Computed values

c-Si, Cr<sub>i</sub>–Au<sub>Si</sub>, net spin 3 μB at charge 0 and 4 μB at charge -1
functional: HISS + one-dimensional multiphonon theory with HSE06 coupling
remark: from an extrapolated curve; such values missed their lab check badly, and real capture can be far faster
direct NMP electron capture cross section, 300 K, charge state 0: 1.8e-15 cm²

W in Im-3m, germanium atoms randomly occupying tungsten lattice sites, 3.0 per 100 lattice sites
functional: PBEsol
d<sub>min</sub>(Ge–Ge): 2.88 Å
smallest separation between any germanium atom and its nearest tungsten neighbour: 2.67 Å
d<sub>min</sub>(W–W): 2.67 Å

(110) surface of AlAs, otherwise clean, reaction SH* → S* + H* (decomposition of an adsorbed fragment; the group's H moves to a surface As atom that is three or more bonds from its site, and its S atom bonds to a surface Al atom that is two bonds from its site) at two bonded surface atoms (Al-SH and As-H), 1.36 nm² cell
functional: RPBE//r2SCAN+rVV10
remark: r2SCAN+rVV10 missed its lab check on barriers; the products lie above the transition state; the saddle covers only part of the step
activation energy E<sub>a</sub>: 0.56 eV

oxygen vacancy in amorphous indium–gallium–zinc oxide (In:Ga:Zn atomic ratio 3:1:1), 168-atom sample no. 7
functional: r2SCAN + transition-state theory
remark: a learned potential made the glass; not checked against measurements; corrected for the glass's own relaxation
common logarithm of the defect's diffusion coefficient in cm² s⁻¹, charge state +2, 100 °C: -16.4
common logarithm of the defect's diffusion coefficient in cm² s⁻¹, charge state +2, 200 °C: -13.0
common logarithm of the defect's diffusion coefficient in cm² s⁻¹, charge state +2, 300 °C: -10.8
common logarithm of the defect's diffusion coefficient in cm² s⁻¹, charge state +2, 400 °C: -9.3

TiO<sub>2</sub> (anatase, (101) surface, no adsorbates), ordered monolayer of the thiol C7H8S (R-SH → RS* + H*, R = benzyl, H* on a surface anion), 2.58 molecules per nm², 1 per cell
functional: rev-vdW-DF2
remark: protons moved, so the layer isn't quite the equation's product
mean number of adsorbate–substrate bonds: 1 per molecule
d(S_mol–Ti_surf): 2.73 Å

α-cristobalite SiO<sub>2</sub>(101) surface with 4.9 single silanol groups per nm², Ga atom (in C2H7GaN; bonded to N and C, and to 2 O of the surface) of the adsorbed product of the step O-GaEt2* + NH3 → O-GaEt(NH2)* + C2H6 (earlier: GaEt3 binds at O-H and loses Et as C2H6), coverage 0.61 per nm²
functional: HSE06 ΔSCF on r2SCAN+rVV10 geometries
remark: not checked against measurements; the product may have lower forms
ΔE<sub>B</sub>(Ga 2p3/2) referenced to Ga bonded to 3 C in gas-phase Ga(C2H5)3: 0.83 eV

ZnTe in F-43m, Al on Zn's site, charge +1, no free-carrier scattering, 1e20 defects/cm³
functional: PBEsol (partly with r2SCAN force constants) + T-matrix and Boltzmann transport
remark: the same calculation in r2SCAN missed its lab check on dopants that give free carriers; the defect's scattering is probably a little low
lattice contribution to the thermal conductivity at 200 K: 30.9 W m⁻¹ K⁻¹
lattice contribution to the thermal conductivity at 400 K: 13.7 W m⁻¹ K⁻¹
lattice contribution to the thermal conductivity at 600 K: 8.11 W m⁻¹ K⁻¹

decomposition of surface-bound Ni(CO)<sub>2</sub> to surface-bound Ni(CO) and CO on aluminum-terminated NiAl(100)
functional: RPBE//rev-vdW-DF2
remark: this method puts whole depositions too far uphill
reaction energy for separately adsorbed reactants and products: 0.09 eV

amorphous indium gallium zinc oxide with an atomic ratio of In:Ga:Zn = 1:2:1, Ga atom (bonded to 4 O; 2.78 Å from the defect) at an O vacancy holding two H (charge +2; as one H on metal and a hydroxyl; the missing O was bonded to 2 Ga and 1 Zn; nearest metals Ga at 1.6 Å, Zn at 2.7 Å, Ga at 2.8 Å, Ga at 2.8 Å and Ga at 3.1 Å)
functional: r2SCAN
remark: not checked against measurements; a learned potential made the glass; without the cell's charged background, about 0.2 eV higher per unit of positive charge; with the core hole its sign may differ
Ga 1s XPS binding energy shift (initial-state approximation) referenced to the mean of all Ga sites in the defect-free film: 0.21 eV
defect-induced initial-state shift in the Ga 1s binding energy of the same atom: 0.13 eV

pristine Al-O bond near the interface of amorphous Al<sub>2</sub>O<sub>3</sub> on one-layer WSe<sub>2</sub>, 1.8 Å into the amorphous Al2O3 from interface 1, total charge 0, reaction: among the atoms of Al-O + H2, a step that breaks Al-O and H-H and forms Al-H, Al-O and O-H
functional: r2SCAN+rVV10 + harmonic transition-state theory
remark: one path at one site in one model; a more direct path may be much lower; only H's modes are counted; no tunnelling; not checked against measurements
factor by which the forward reaction is faster with hydrogen than with deuterium at 125 °C: 1.2
factor by which the forward reaction is faster with hydrogen than with deuterium at 400 °C: 1.4
kinetic isotope effect on the reverse rate constant, k<sub>H</sub>/k<sub>D</sub>, at 125 °C: 1.4
kinetic isotope effect on the reverse rate constant, k<sub>H</sub>/k<sub>D</sub>, at 400 °C: 1.3

O interstitial near the amorphous Al<sub>2</sub>O<sub>3</sub>/amorphous In<sub>3</sub>GaZn<sub>2</sub>O<sub>8</sub> interface, 2.9 Å into the amorphous Al2O3 from interface 2, bonded to 2 Al + 1 In at charge +2, bonded to 2 Al + 1 Zn at charge -2
functional: TASK
remark: one site in one model; a metastable level in HSE06; the defect moves or rebonds away from this site; its depth differs with its charge; the same calculation in HSE06 missed its lab check
0/-1 CTL referenced to the VBM of amorphous In<sub>3</sub>GaZn<sub>2</sub>O<sub>8</sub>: 0.91 eV

near-interfacial C_i defect in the SiO<sub>2</sub>-on-4H-SiC(11-20) structure, 6.3 Å into the 4H-SiC from interface 2, bonded to 1 C + 2 Si at charge +2, bonded to 1 C + 3 Si at charge -2
functional: HSE06
remark: one site in one model; this method missed its lab check
Franck–Condon level for +2 → +1 above the valence band top of 4H-SiC: 1.46 eV
E<sub>relax</sub> after vertical transition (+2 → +1): 0.56 eV
Franck–Condon level for +1 → +2 above the valence band top of 4H-SiC: 0.35 eV
E<sub>relax</sub> after vertical transition (+1 → +2): 0.55 eV
mass-weighted structural difference between the equilibrium geometries in charge states +2 and +1: 1.7 amu^½ Å